Computed values

Q: What does r2SCAN+rVV10//rev-vdW-DF2 give for CoCl2* + Si* → CoCl* + SiCl* on Si-terminated CoSi2(111) (remark: this method puts whole depositions too far uphill)?
A: The reaction energy (each species adsorbed separately) is -0.45 eV.